Calculated properties

## cleavage of chlorine from surface-bound CH3Cl, with CH3 and Cl both staying adsorbed, on C54-TiSi2(111) terminated by silicon
rev-vdW-DF2 results
remark: this method missed its lab check
activation barrier from the adsorbed reactant: 0.88 eV
energy of the transition state relative to the gas-phase reactant: 0.57 eV

## TS(VOCl3 + SiH4 → VO(SiH3)Cl2 + HCl, gas-phase silylation), singlet PES
ωB97X-D3(BJ) results
H-Cl distance (forming bond): 1.42 Å
H-Cl Mayer bond order (forming bond): 0.58

## monoclinic ZrO2 [P21/c], Li on Zr's site, net spin 0 μB at charge -1 and 1 μB at charge -2
HSE06 results
remark: one charge is never the lowest (negative U); one vibration describes it poorly; such values missed their lab check
effective phonon energy (charge -1, along the -1/-2 configuration coordinate): 104 meV
effective phonon energy (charge -2, along the -1/-2 configuration coordinate): 37 meV

## K–I pair (neutral atoms, isolated), lowest-lying state found, measured from the free-atom dissociation limit
scalar-relativistic ωB97M-V results
remark: not checked against measurements
interaction energy (0.6 Å apart): 1026.5 eV
interaction energy (0.7 Å apart): 617.8 eV
interaction energy (0.8 Å apart): 397.9 eV
interaction energy (0.9 Å apart): 267.6 eV
interaction energy (1 Å apart): 185.3 eV
interaction energy (1.1 Å apart): 129.6 eV

## dissociative electron attachment to gas-phase CH3CF2 yielding F⁻ and CH3CF, parent molecule: 1,1-difluoroethyl radical
CCSD(T)//ωB97X-D3(BJ) results
remark: not checked against measurements
thermochemical threshold energy at 0 K: 1.25 eV

## the gas-phase dissociative electron attachment e⁻ + GeCl2I → GeClI + Cl⁻
ωB97M-V//ωB97X-D3(BJ) results
remark: not checked against measurements
thermochemical threshold energy at 0 K: -1.52 eV

## amorphous SiO2 slab with 4.1 Si-bound CH3 groups per nm² of surface, etch step (*O)3Si(CH3) + HCl(g) → (*O)2SiCl(CH3) + *OH (HCl breaking the Si-O back bond), at the silicon atom originally bound to oxygen at 1.62, 1.64 and 1.67 Å and to carbon at 1.85 Å, with the 1.62 Å bond being cleaved, 1.45 nm² slab model
HSE06-D3(BJ)//r²SCAN+rVV10 results
remark: not checked against measurements; may include the release of crowding strain; one patch of a glass that a learned potential made; one site of one small amorphous model
reaction energy (from the separated reactants to the product): 0.60 eV

## the gas-phase dissociation RuO2(OH)2 → RuO2(OH) + OH
r²SCAN-D4//ωB97X-D3(BJ) results
remark: not checked against measurements
bond dissociation energy at 0 K: 3.01 eV

## C on Se's site in free-standing monolayer 2H-MoSe2
rev-vdW-DF2 results
remark: such values missed their lab check
transition level above valence band (0/-1): 1.15 eV
transition level below conduction band (0/-1): 0.34 eV
transition level relative to the vacuum level (0/-1): -4.38 eV
transition level above valence band (-1/-2): 2.01 eV
transition level below conduction band (-1/-2): -0.52 eV
transition level relative to the vacuum level (-1/-2): -3.52 eV

## monoclinic hafnia [P2_1/c], N(i)-N(i) associate, charge +4, Ci symmetry, local vibrational mode: the 2nd highest of 5, shared by the defect's N and N
r²SCAN results
share of the mode's kinetic energy (on the other of the defect's two N): 0.32
share of the mode's kinetic energy (on one of the defect's two N): 0.31
share of the mode's kinetic energy (on an O 1.41 Å from the defect's N, the higher in share of 2 such): 0.10
share of the mode's kinetic energy (on an O 1.41 Å from the defect's N, the lower in share of 2 such): 0.10
share of the mode's kinetic energy (on an O 1.42 Å from the defect's N, the higher in share of 2 such): 0.08
share of the mode's kinetic energy (on an O 1.42 Å from the defect's N, the lower in share of 2 such): 0.08

## CCHCHCHCCHC + O → CCHCCHCHCC + OH reaction with all species adsorbed on Ru(10-11)
harmonic transition-state theory on r²SCAN+rVV10//rev-vdW-DF2 results
remark: the same calculation in rev-vdW-DF2 missed its lab check on barriers
log10 of the forward rate constant in s⁻¹ (200 °C, per site at unit coverages): -5.2
log10 of the forward rate constant in s⁻¹ (300 °C, per site at unit coverages): -2.0
log10 of the forward rate constant in s⁻¹ (400 °C, per site at unit coverages): 0.2
log10 of the backward rate constant in s⁻¹ (300 °C, per site at unit coverages): 3.1

## thiophene adsorbed on β-Si3N4(0001) with 6.0 F and 6.0 NH per nm², 0.67 intact molecules per nm²
r²SCAN+rVV10 results
remark: not checked against measurements
adsorption energy (negative if bound): -0.49 eV

## YAG (yttrium aluminum garnet) [Ia-3d], In(Y) center
r²SCAN with HSE06 band edges + a polaron self-interaction correction results
remark: such peaks were too low in GaN
emission peak if radiative (electron capture at charge +1): 3.82 eV

## amorphous-phase HfSiO4, one He atom
transition-state theory on r²SCAN on r²SCAN+rVV10 geometries results
remark: not checked against measurements; a learned potential made the glass; uncertain by an order of magnitude or more; a real film may be far more permeable
log10 of the permeability in mol/(m s Pa) (dilute gas, 25 °C, median over 5 cells): -22.8
log10 of the permeability in mol/(m s Pa) (dilute gas, 200 °C, median over 5 cells): -19.3
log10 of the permeability in mol/(m s Pa) (dilute gas, 400 °C, median over 5 cells): -17.5
log10 of the permeability in mol/(m s Pa) (dilute gas, 900 °C, median over 5 cells): -15.6

## Ti-substituted Pca2₁ ZrO2, 6.25% of cation sites, (001) film, +3% biaxial strain, one Zr30Ti2O64 SQS
LDA results
remark: not checked against measurements
mean static permittivity (at fixed strain): 30.2
static permittivity normal to the film (at fixed strain): 31.1
mean optical permittivity: 5.59
static permittivity along the long axis a (at fixed strain): 23.7
static permittivity along b (at fixed strain): 35.9
static permittivity along the polar axis c (at fixed strain): 31.1

## fluorosilicate glass (SiOF) with 7% F (modelled as Si36F8O68), reaction Si-F + HBr → Si-Br + HF of one molecule with one Si-F bond, at one 1.58 Å bond picked for a low transition state, with the attacked Si bonded to 1 F and 3 O, and the leaving F to 1 Si
r²SCAN+rVV10 results
remark: the glass is a bond-switching model
zero-point correction to the energy of the molecule beside the bond before it reacts (relative to the free gas and the empty glass): 0.03 eV
zero-point correction to the transition-state energy (relative to the free gas and the empty glass): 0.01 eV
zero-point correction to the reaction energy (from the free gas and the empty glass, with the by-product removed to the gas): 0.04 eV